Within r2SCAN+U, Mg2Cr2O7 (C2/m) is found to have an E_VBM − E_VBM(opposite spin) of 1.31 eV and a width of the fully spin-polarized energy window above the CBM of 1.28 eV. CsU2(PO4)3 (P21/c) was studied in r2SCAN+U, where its E_VBM − E_VBM(opposite spin) equals 2.08 eV and its width of the fully spin-polarized energy window above the CBM equals 0.87 eV. Within r2SCAN+U, Ba5V5O14 (C2/m) is found to have an E_VBM − E_VBM(opposite spin) of 2.21 eV and a width of the fully spin-polarized energy window above the CBM of 0.47 eV. Within r2SCAN+rVV10, C18H12CuN2O2 (P21/c) is found to have an E_VBM − E_VBM(opposite spin) of 0.05 eV and a width of the fully spin-polarized energy window above the CBM of 0.01 eV. La6RhGe2S14 (P1) was studied in DFT-r2SCAN, where its E_VBM − E_VBM(opposite spin) equals 0.79 eV and its width of the fully spin-polarized energy window above the CBM equals 0.19 eV. Rb4CuCd3F12 (I4/mmm) was studied in r2SCAN+U, where its E_VBM − E_VBM(opposite spin) equals 0.37 eV and its width of the fully spin-polarized energy window above the CBM equals 0.97 eV. Ra2NpS4 (Pbam) was studied in r2SCAN+rVV10, where its E_VBM − E_VBM(opposite spin) equals 0.78 eV and its width of the fully spin-polarized energy window above the CBM equals 0.92 eV. Within DFT-r2SCAN, Ca3EuN2I2 (Pm) is found to have an E_VBM − E_VBM(opposite spin) of 2.16 eV and a width of the fully spin-polarized energy window above the CBM of 0.19 eV. Ag5Mn2F12 (C2/m) was studied in r2SCAN+U, where its E_VBM − E_VBM(opposite spin) equals 0.28 eV and its width of the fully spin-polarized energy window above the CBM equals 1.62 eV. Within r2SCAN+rVV10, C18H24CuN6O6 (P-1) is found to have an E_VBM − E_VBM(opposite spin) of 0.36 eV and a width of the fully spin-polarized energy window above the CBM of 1.65 eV. Within r2SCAN+rVV10, GdSbI6 (C2) is found to have an E_VBM − E_VBM(opposite spin) of 0.02 eV and a width of the fully spin-polarized energy window above the CBM of 0.32 eV. Within r2SCAN+U+rVV10, C8H8Cu3Na2O16 (P-1) is found to have an E_VBM − E_VBM(opposite spin) of 0.48 eV and a width of the fully spin-polarized energy window above the CBM of 0.00 eV.